{"formula": "NaBiSi2O6", "sg": "C2/c", "xc": "DFT (r2SCAN)", "theoretical band gap [eV]": 4.3}
{"formula": "C15H12N4O2", "sg": "P-1", "xc": "r2SCAN+rVV10", "theoretical band gap [eV]": 2.2}
{"formula": "BaEuH2Br2", "sg": "P4mm", "xc": "hybrid DFT (HSE06)", "theoretical band gap [eV]": 2.8}
{"formula": "TbHoNCl3", "sg": "C2/m", "xc": "hybrid DFT (HSE06)", "remark": "4f levels left out", "theoretical band gap [eV]": 3.0}
{"formula": "Sr2HoCu2GaO7", "sg": "Ima2", "xc": "hybrid DFT (HSE06)", "remark": "4f levels left out", "theoretical band gap [eV]": 2.8}
{"formula": "potassium strontium bismuth oxide K3Sr2BiO6", "sg": "C2/m", "xc": "DFT (r2SCAN)", "theoretical band gap [eV]": 2.1}
{"formula": "intermetallic Ba3Au2", "sg": "R-3c", "xc": "DFT (r2SCAN)", "theoretical band gap [eV]": 0.0}
{"formula": "potassium tetrabromoaluminate", "sg": "Pnna", "xc": "hybrid DFT (HSE06)", "theoretical band gap [eV]": 5.4}
{"formula": "KBr2Cl", "sg": "Cm", "xc": "hybrid DFT (HSE06)", "theoretical band gap [eV]": 3.1}
{"formula": "C2H3KN4O4", "sg": "P21/c", "xc": "r2SCAN+rVV10", "theoretical band gap [eV]": 2.4}
{"formula": "C10H14CoN8O2", "sg": "C2/m", "xc": "r2SCAN+rVV10", "theoretical band gap [eV]": 1.6}
{"formula": "CaMn2O(PO4)2", "sg": "Pnma", "xc": "hybrid DFT (HSE06)", "theoretical band gap [eV]": 1.9}